Q: What does r2SCAN give for GeNi₃Si₂ (#6) (-1% uniaxial strain along [001]) (remark: doubtful: the k-mesh, or the interpolation on it, may be too coarse)?
A: The energy difference ΔE with respect to the unstrained lattice is 0.584 meV/atom and the uniaxial stress (tension positive) is -1.106 GPa.